Calculated properties

When the Li–vacancy complex (Li_Zn–V_O) in wurtzite zinc oxide (P63mc) (net charge 0, electron spin 1/2, roughly Cs local symmetry) is calculated with r2SCAN on HSE06 geometries (remark: this charge is never the stable one), the N↑ − N↓ summed over all Li atoms is 0.04 electrons, the N↑ − N↓ summed over all O atoms is 0.37 electrons and the N↑ − N↓ summed over all Zn atoms is 0.59 electrons.